Relaxed structures from a DFT study of B on N's site next to B on N's site in BN (P63/mmc); at the measured lattice

They can include metastable forms, forms that only their symmetry keeps from distorting, and reference structures, such as a clean host or a free molecule. Many lattices were held, and may come from another functional. Learned potentials proposed many of the starting structures, and made any amorphous part.

A supercell with the defect (86 B and 82 N atoms, charge +1, net moment 1 μB), relaxed in HSE06:
168
Lattice="-8.764 6.5056 -6.661 -8.764 6.5056 6.661 8.764 6.5056 -6.661" pbc="T T T"
N -1.33 13.792 -11.572
B -1.469 12.39 -11.489
B 1.246 9.402 -8.354
N -0.007 10.125 -8.358
N 2.497 10.125 -8.357
B -6.268 9.402 -8.315
B -3.765 9.402 -8.319
B -1.261 9.402 -8.34
B 3.75 9.402 -8.338
N -5.016 10.125 -8.31
N -2.512 10.126 -8.323
B -5.016 11.571 -8.306
B -2.513 11.572 -8.309
B -0.007 11.573 -8.337
N -6.267 12.294 -8.317
N -3.764 12.294 -8.297
N -1.26 12.294 -8.322
B -6.266 13.738 -8.33
B -3.763 13.74 -8.309
B -1.259 13.741 -8.317
N -5.015 14.462 -8.322
N -2.511 14.463 -8.314
B -5.013 15.908 -8.339
N -6.266 16.631 -8.343
B -8.392 16.424 -5.251
N -7.249 15.75 -5.233
N -6.198 4.999 -5.059
B -7.459 5.678 -5.052
N -8.673 13.71 -5.056
B -7.369 14.325 -5.094
B -6.079 16.57 -5.094
N -3.717 5.04 -4.991
N -1.243 5.069 -4.995
N 1.218 5.1 -5.012
N 3.659 5.135 -4.956
B -4.961 5.755 -5.013
B -2.484 5.783 -4.993
B -0.017 5.816 -5.009
B 2.433 5.854 -5.001
N -7.538 7.133 -5.018
N -5.002 7.191 -5.003
N -2.496 7.224 -4.997
N -0.009 7.26 -5.013
N 2.466 7.299 -5.014
N 4.93 7.345 -4.952
B -8.789 7.92 -4.977
B -6.268 7.887 -5.006
B -3.747 7.927 -4.994
B -1.254 7.966 -5.003
B 1.227 8.008 -5.017
B 3.698 8.056 -5.001
N -6.255 9.335 -4.99
N -8.763 9.369 -4.994
N -3.738 9.365 -4.984
N -1.24 9.407 -4.998
N 1.253 9.45 -5.017
N 3.744 9.491 -5.018
B -10.007 10.136 -4.995
B -7.497 10.072 -4.994
B -4.99 10.059 -4.978
B -2.489 10.106 -4.984
B 0.005 10.15 -5.004
B 2.498 10.193 -5.019
N -7.473 11.517 -4.995
N -4.961 11.5 -4.966
N -2.468 11.547 -4.974
N -9.984 11.589 -5.009
N 0.026 11.591 -4.996
B -6.198 12.203 -4.979
B -3.713 12.245 -4.966
B -8.712 12.258 -5.016
B -1.224 12.291 -4.982
N -6.152 13.639 -4.997
N -3.687 13.691 -4.963
N -1.209 13.734 -4.977
B -4.915 14.398 -4.986
B -2.45 14.442 -4.968
B -9.885 14.48 -5.044
N -4.883 15.849 -4.993
B -9.921 16.264 -4.955
B -9.016 17.834 -4.967
B 4.84 5.924 -4.888
B 6.198 8.037 -4.947
N 6.045 5.22 -4.767
B -2.511 2.897 -1.654
B -0.007 2.897 -1.651
N -3.763 3.619 -1.668
N -1.259 3.619 -1.653
N 1.244 3.619 -1.654
B -6.267 5.065 -1.684
B -3.763 5.065 -1.67
B -1.26 5.065 -1.663
B 1.245 5.064 -1.661
N -7.52 5.788 -1.685
N -5.016 5.788 -1.676
N -2.512 5.788 -1.663
N -0.007 5.788 -1.665
B -7.519 7.235 -1.67
B -5.016 7.234 -1.664
B -2.513 7.233 -1.659
B -0.007 7.232 -1.672
N -8.771 7.956 -1.666
N -6.268 7.956 -1.665
N -3.764 7.956 -1.651
N -1.259 7.956 -1.657
N 1.245 7.956 -1.676
B -11.274 9.403 -1.665
B -8.771 9.403 -1.666
B -6.268 9.402 -1.658
B -1.261 9.4 -1.651
B 1.248 9.401 -1.681
N -12.527 10.125 -1.674
N -10.023 10.126 -1.671
N -7.519 10.125 -1.666
B -15.03 11.572 -1.678
B -12.527 11.571 -1.68
B -10.023 11.571 -1.679
B -7.519 11.571 -1.671
B -0.007 11.573 -1.65
N -13.779 12.294 -1.678
N -11.275 12.294 -1.683
N -8.771 12.294 -1.685
N -6.267 12.293 -1.666
B -13.78 13.74 -1.67
B -11.276 13.739 -1.68
B -8.771 13.739 -1.689
B -6.266 13.739 -1.676
N -15.032 14.462 -1.66
N -12.527 14.462 -1.672
N -10.023 14.463 -1.692
N -7.519 14.462 -1.698
N -5.015 14.462 -1.669
B -3.765 9.401 -1.642
N -5.015 10.124 -1.644
N -2.511 10.124 -1.628
N -0.005 10.124 -1.65
B -5.015 11.57 -1.647
B -2.512 11.571 -1.63
N -3.763 12.293 -1.634
N -1.259 12.293 -1.625
B -3.762 13.739 -1.647
B -1.259 13.74 -1.637
N -2.511 14.462 -1.641
N -6.237 5.128 1.647
N -3.724 5.145 1.647
B -2.457 5.85 1.646
B -4.982 5.854 1.649
N -2.422 7.327 1.644
N -2.519 2.961 1.671
B -3.758 3.698 1.652
B -7.493 5.826 1.659
N -7.482 7.266 1.665
N -4.966 7.3 1.661
B -8.735 7.972 1.673
B -6.24 8.001 1.666
B -3.72 8.035 1.682
N -11.208 9.382 1.693
N -8.747 9.415 1.667
N -6.28 9.444 1.67
N -3.812 9.486 1.749
B -12.432 10.102 1.685
B -9.984 10.13 1.676
B -7.524 10.16 1.66
B -5.07 10.194 1.71
B -2.671 10.308 1.837
N -7.519 5.788 5.003
B -7.519 7.235 5.006
N -8.771 7.956 5.019
